[PBEsol] Ba2NiF6 (P-3m1): lowest ω_opt(Γ) (< 0 if imaginary) = 10.74 cm-1
[PBEsol] Hf4C2SiGe (P-6m2, hexagonal): lowest ω_opt(Γ) (< 0 if imaginary) = 62.20 cm-1